HSE06 on r2SCAN+rVV10 geometries run on freestanding (001)-oriented monoclinic Hf0.5Zr0.5O2 (P21/c) thin film with a thickness of 6 cation layers, Hf and Zr in alternate planes, with 1 HF taken up on each face per 27 Å² cell (remark: this method missed its lab check; sensitive to the arrangement of H; the k-mesh can miss a band edge) finished: ionisation energy I from bulk Ev at the face with higher E_vac = 8.63 eV, bulk-based ionization potential (IP) of the surface with lower E_vac = 8.52 eV
r2SCAN+rVV10 run on free-standing (001) slab of antipolar orthorhombic (Pbca) HfO2 with 2 cation layers, indexed on a 10.0 × 5.2 × 5.0 Å cell, bare (remark: not checked against measurements; the film left that phase as it relaxed, and what it became depends on the search; the k-mesh can miss a band edge) finished: ionisation energy (mean of both faces) = 7.61 eV, average electron affinity (EA) of the top and bottom surfaces = 2.81 eV, calculated energy band gap (counting any surface states) = 4.79 eV
one-shot HSE06 on r2SCAN+rVV10 orbitals and geometries run on free-standing (101) slab of polar orthorhombic (Pca21) ZrO2 with 8 cation layers, polar axis c, at -1.5% biaxial strain, bare, faces named by its polarization as cut (remark: not checked against measurements; the film left that phase as it relaxed, and what it became depends on the search; the k-mesh can miss a band edge) finished: ionization energy I at the face with positive polarization charge = 6.90 eV, E_vac − E_VBM at the negative polar surface = 6.89 eV, electron affinity E_vac − EC on the side with positive bound polarization charge = 1.87 eV, electron affinity (negative polarization face) = 1.86 eV, calculated energy band gap (counting any surface states) = 5.04 eV